Task: estimate the r2SCAN meta-GGA result for Zn2Cu2Ni3 (space group C2/m).
Answer: magnitude of CQ(Zn) 4.48 MHz and highest-frequency Zn NQR line 1.34 MHz

Q: What does r2SCAN meta-GGA give for BiInMg14 (space group P-6m2)?
A: The electric field gradient Vzz at Bi is 16.0 ×10²¹ V/m², the EFG asymmetry (Bi) is 0.00, the magnitude of CQ(Bi) is 164 MHz and the highest-frequency Bi NQR line is 27.3 MHz.

Q: What does r2SCAN+rVV10 shifted to the HSE06 gap give for Ca2SnI6 (space group P-31m)?
A: The long-wavelength refractive index is 2.18, the high-frequency dielectric constant is 4.74, the n(589 nm) is 2.31, the long-wavelength birefringence is 0.047, the birefringence at 589 nm is 0.058 and the Abbe's number is 12.

Q: What does r2SCAN meta-GGA give for Sn2Zn2Mg2Sr (space group R-3m)?
A: The reflectivity (450 nm) is 63 %, the reflectivity (550 nm) is 60 %, the reflectivity (633 nm) is 56 % and the reflectivity (650 nm) is 56 %.

Q: What does r2SCAN meta-GGA give for La5RuGe2 (space group Pbam)?
A: The average QTAIM atomic volume of La is 25.7 Å^3, the average QTAIM atomic volume of Ru is 31.8 Å^3 and the average QTAIM atomic volume of Ge is 35.3 Å^3.

Q: What does r2SCAN meta-GGA give for Ga6PtRh5 (space group Immm)?
A: The density of states at the Fermi level is 0.29 per eV per atom.

Task: estimate the r2SCAN meta-GGA result for YLi2KCl6 (space group R3).
Answer: r²SCAN bandgap excluding SOC 5.70 eV

Q: What does r2SCAN+U give for Bi4CoFe3O8(AsO4)4 (space group P-1)?
A: The oxygen 2p density of states at the Fermi energy per eV per oxygen atom is 0.12.

Task: estimate the r2SCAN + SOC result for PtNi (space group I41/amd).
Answer: magnetocrystalline anisotropy K -5.64 MJ/m³, magnetic anisotropy energy (MAE) -0.92 meV per magnetic atom and spin-only magnetisation 0.57 T
Measurements on PtNi (disordered, Fm-3m) find a saturation moment per atom of 0.25 μB (disordered, vibrating sample magnetometer).

Q: What does r2SCAN meta-GGA give for Zn4Ag4Ca3 (space group C2/m)?
A: The heat of formation is -0.23 eV/atom.

Q: What does r2SCAN meta-GGA give for ScPrS3 (space group Pnma)?
A: The electron m* (∥ a) is 1.1 m_0, the electron m* (∥ b) is 1.6 m_0 and the me* along c is 1.8 m_0.

Q: What does r2SCAN meta-GGA give for Pd6B (space group C2/c)?
A: The electric field gradient Vzz at B is 0.03 ×10²¹ V/m².

Q: What does r2SCAN+rVV10 give for HgAsS2Br (space group P21/m)?
A: The theoretical smallest same-k valence-to-conduction gap with SOC is 1.26 eV.

Q: What does r2SCAN meta-GGA give for ThPbF6 (space group P2/c)?
A: The r²SCAN bandgap excluding SOC is 6.25 eV.

Task: estimate the r2SCAN meta-GGA result for Rh3Co3Nb2 (space group Pmmm).
Answer: ε1 at 633 nm 14 and imaginary part of the relative permittivity at 633 nm 50

Q: What does HSE06 hybrid DFT give for MoCa2Na3O6 (space group C2/m)?
A: The largest sphere-integrated Mo moment magnitude is 0.52 μB.